reaction SbCl₃(OH₂)(g) + e⁻ → SbCl₂(OH₂)⁻(g, weakly bound fragment complex) + Cl(g) by B2GP-PLYP-D3(BJ)//ωB97X-D3(BJ) (remark: not checked against measurements; a ground state's spin is unsure) → thermochemical onset at 0 K 1.37 eV
F⁻ + RuFCl⁺ ion-pair channel of gas-phase RuF₂Cl under electron impact by B2GP-PLYP-D3(BJ)//ωB97X-D3(BJ) (remark: not checked against measurements) → thermochemical onset at 0 K 10.04 eV
the gas-phase dissociative electron attachment e⁻ + WOBr → WO + Br⁻ by B2GP-PLYP-D3(BJ)//ωB97X-D3(BJ) (remark: not checked against measurements; a ground state's spin is unsure) → thermochemical onset at 0 K 0.64 eV
gas-phase ion-pair formation e⁻ + ZnCl(NMe2) → ZnCl⁻ + NMe2⁺ + e⁻ by r2SCAN-D4//ωB97X-D3(BJ) (remark: not checked against measurements; a ground state's spin is unsure; the ion is taken intact, though it has a lower isomer) → thermochemical onset at 0 K 9.18 eV